Calculated properties

compound	space group	case	theory	result	lab value
ordered Hf0.25Zr0.75O2	P1	-	HSE06	largest principal value of the lattice thermal conductivity tensor at 300 K (HSE06, phonon BTE) 8.84 W/m-K	-
TaNb2B3O12	I41/amd	-	HSE06	formation energy -2.71 eV per atom	-
CdTe3	C2/c	-	r2SCAN+rVV10	net spin moment 0.00 μB per atom	-
SrFe4O7	P-31c	-	r2SCAN	highest magnetic moment on any atom 3.80 μ_B; μ0M 0.00 T; energy of the lowest non-ferromagnetic order relative to the ferromagnetic state -412 meV per magnetic atom	-
SrGe4O9	P321	-	HSE06	calculated smallest direct gap 5.22 eV; mass density 4.84 g/cm³; decomposition energy ΔEd (compound minus competing phases) -18 meV atom⁻¹	-
AcOF	F-43m	temperature: 300	HSE06	c-axis κl at T = 300 K obtained by solving the BTE at the HSE06 level 9.97 W/m-K	-
Cd4SbPBr2	Pc	-	r2SCAN+rVV10	formation energy -0.40 eV per atom	-
ordered InSe0.25S0.75	P63/mmc	-	r2SCAN+rVV10	net spin moment 0.00 μB per atom	-
half-Heusler VCoGe	-	-	r2SCAN	formation energy -0.38 eV per atom	-
Pt3Ga7	Im-3m	-	r2SCAN	formation energy -0.56 eV per atom	-
Ni3Si	P63/mmc	-	r2SCAN	formation energy -0.41 eV per atom	Ni3Si (Pm-3m): formation enthalpy -149 kJ/mol (298 K)
Mg4Cd3ZnTe8	P-4	-	r2SCAN+rVV10	bulk elastic modulus 41 GPa	-